According to GGA-PBE, defect chalcopyrite ZnIn<sub>2</sub>Se<sub>4</sub> ((001) plane strained biaxially by +2%) has a lowest zone-centre optic mode frequency (negative when imaginary) of 65.88 cm⁻¹. According to EAM (force field), mu-Ta<sub>6</sub>Co<sub>7</sub> has a lowest zone-centre optic mode frequency (negative when imaginary) of 50.89 cm⁻¹. According to PET-OMat-S+D3(BJ) (machine-learned potential), hexagonal ordered GaSe<sub>0.5</sub>S<sub>0.5</sub> (space group P-6m2) ((0001) biaxial strain, ε<sub>∥</sub> = -1.5%, ε<sub>⊥</sub> = 0) has a lowest zone-centre optic mode frequency (negative when imaginary) of 22.53 cm⁻¹. According to PBE+D3(BJ), Al4Se3S (space group P3m1) has a lowest zone-centre optic mode frequency (negative when imaginary) of 21.93 cm⁻¹.